As1 N2 P1 V4 (P-6m2); DFT (r2SCAN); phonon-limited basal-plane resistivity at 300 K: 53.61 micro-ohm cm; c-axis electron-phonon resistivity at 300 K: 68.38 micro-ohm cm; total EPC strength λ: 0.901; electronic mean free path at T = 300 K: 2.119 nm
Ag2 La1 Pd4 (I4/mmm); DFT (r2SCAN); phonon-limited basal-plane resistivity at 300 K: 19.19 micro-ohm cm; c-axis electron-phonon resistivity at 300 K: 21.83 micro-ohm cm; total EPC strength λ: 0.312; electronic mean free path at T = 300 K: 10.59 nm
Si4 W3 (I4/mmm); DFT (r2SCAN); phonon-limited basal-plane resistivity at 300 K: 21.32 micro-ohm cm; c-axis electron-phonon resistivity at 300 K: 17.85 micro-ohm cm; total EPC strength λ: 0.140; electronic mean free path at T = 300 K: 18.81 nm
Mo (molybdenum), uniaxial [001] strain of -3%; DFT-PBEsol; phonon-limited basal-plane resistivity at 300 K: 5.415 micro-ohm cm; c-axis electron-phonon resistivity at 300 K: 5.219 micro-ohm cm; total EPC strength λ: 0.438; electronic mean free path at T = 300 K: 12.26 nm [experiment: Mo (bcc, Im-3m): electron–phonon coupling constant 0.41 (by McMillan's formula, Coulomb pseudopotential taken as 0.13); unstrained Mo (Im-3m): resistivity 5.2 μΩ cm (bulk)]
C1 N3 Ti4 (R-3m); DFT-PBEsol; phonon-limited basal-plane resistivity at 300 K: 14.91 micro-ohm cm; c-axis electron-phonon resistivity at 300 K: 17.47 micro-ohm cm; total EPC strength λ: 0.543; electronic mean free path at T = 300 K: 5.532 nm
WN (Pm-3m), -2% biaxial strain in the (001) plane; DFT (r2SCAN); phonon-limited basal-plane resistivity at 300 K: 16.91 micro-ohm cm; c-axis electron-phonon resistivity at 300 K: 17.80 micro-ohm cm; total EPC strength λ: 0.535; electronic mean free path at T = 300 K: 7.088 nm
Ca2 La1 Sc1 (P4mm); DFT (r2SCAN) (remark: doubtful); phonon-limited basal-plane resistivity at 300 K: 84.34 micro-ohm cm; c-axis electron-phonon resistivity at 300 K: 91.89 micro-ohm cm; total EPC strength λ: 0.230; electronic mean free path at T = 300 K: 5.274 nm
Mg2Sc2Cu3 (R-3m); DFT (r2SCAN); phonon-limited basal-plane resistivity at 300 K: 34.08 micro-ohm cm; c-axis electron-phonon resistivity at 300 K: 23.13 micro-ohm cm; total EPC strength λ: 0.347; electronic mean free path at T = 300 K: 6.091 nm